Computed values

We ran GGA-PBEsol on the (001) facet of PdSeS (No. 14) (11.1 Å film) and found that its WF is 5.09 eV.
When the neutral V_Au defect (next to 9 Au and 3 Sb) in Au5Sb (No. 155) (24-atom cell, Sb-rich) is calculated with PET-OMAD-S (machine-learned potential), the ΔEf is 0.33 eV.